Simulation summary

r²SCAN with HSE06 band edges run on BaTiO3 (C2221), Nb on Ti's site, site 4a at 0.03 0 0 (remark: further charges may be stable) finished: transition level below conduction band (+1/0) = 0.10 eV
r2SCAN run on ScHfPt4Ge2 (Amm2) finished: quadrupole coupling size (Hf) = 913 MHz, highest NQR line (Hf) = 193 MHz